Calculated properties

Ag₂CdSiS₄ [I4̄2m] by PBEsol -> cell volume per atom 22 A^3/atom
Sr2Cu3O5 [Cmmm], +1.6% uniaxial strain along [100], other dimensions held by PBEsol -> DOS within ~0.2 eV of EF 0.323 states/eV per atom, E_strain 2.663 meV/atom, σ (uniaxial, tension positive) 4.054 GPa
C₈H₃₂N₄O₁₆P₄ [I4̄], pressurized to 4 GPa by optB86b-vdW (remark: doubtful) -> harmonic mean of the directional hole effective masses 5.678 m_0
Ti₄CN [Cmmm] by HSE06 -> computed VBM–CBM gap 0.0 eV
PtCu6 [R-3], on the lattice of NiCu6 by PBEsol -> DOS within ~0.2 eV of EF 0.299 states/eV per atom, G_VRH 71.28 GPa, E_VRH 195.8 GPa, C11 385.2 GPa, C12 206.2 GPa, C13 178.4 GPa
Pb₂ZrO₄ [I4/mmm] by vdW-DF (remark: without LO-TO splitting) -> highest optical phonon frequency at Γ 517 cm⁻¹
C₁₆H₁₀HgN₄S₄ [C2] by SCAN+rVV10 -> computed VBM–CBM gap 2.3 eV
CaLa₂GeO₆ [R3̄] by PBEsol -> incompressibility 133 GPa
AgZnSbO₄ [I4̄] by HSE06 -> computed minimum direct energy gap 2.368 eV
Ti₂CoNiSi₄ [Pm] by SevenNet-l3i5 (machine-learned potential) (remark: doubtful: it relaxed to a cell whose proportions differ from the given one's by over 8%) -> cell volume per atom 13 A^3/atom
PdTe₅ [C2/m] by PBEsol -> crystallographic density Dx 7.494 g/cc, avg. NN distance rNN 2.856 Å, lattice constant a 7.378 Å, b-axis length 4.105 Å, c lattice constant 10.89 Å, angle between the a and c axes of the conventional cell 91.52 °
fct CoPt, (001)-plane biaxial strain: -1.5% by LDA (remark: doubtful) -> E_strain 8.529 meV/atom